DFT results

MACE-MPA-0 (machine-learned potential) run on V2PdNi in Cmmm finished: incompressibility = 190 GPa
MS1 run on GaAlNSb in Cc, No. 9, (010) slab, 11.2 Å thick layer (remark: doubtful: it includes the strain energy of another functional's geometry) finished: surface energy = 0.55 J/m²
HSE03 run on GdNbO4 in P2/c, No. 13, (010) slab, 10.9 Å thick layer finished: magnetic moment = 1.17 μ_B/atom
HSE06 run on CdSnO3 in P21/m, (010) surface, 6.5 Å film finished: IP = 7.11 eV